Computed values

With rev-vdW-DF2, we obtain for SnNb3Se6Te2 (P3m1) (at 4.5 GPa) a volume per atom of 21.8 A^3/atom.

With r²SCAN, we obtain for Ca3 Fe2 Mg1 O9 (P$\bar{3}$m1) a volume per atom of 10.6 A^3/atom.

Calculations on Ti2MnPt2CoAl2 (C222) (C222 order) with r²SCAN (remark: doubtful) yield a volume per atom of 13.8 A^3/atom.

With PET-OMat-S (machine-learned potential), we obtain for Fe3Ni7 (C2/m) a volume per atom of 11.1 A^3/atom.

With r2SCAN+SOC, we obtain for ordered Ba$_{0.5}$Ca$_{0.5}$Zn (R3m) a volume per atom of 33.6 A^3/atom.

With r²SCAN, we obtain for Cl2 H1 Na1 (Pnnm) (ε_[010] = +1.5%, uniaxial) a volume per atom of 20.7 A^3/atom.

Calculations on Al1 Mo3 Nb3 Ta1 (R3) with GGA-PBEsol yield a volume per atom of 16.4 A^3/atom.

With HSE, we obtain for Mg4 Pt2 Sr1 Y1 (Amm2) (ε_[100] = +2%, uniaxial) a volume per atom of 23.3 A^3/atom.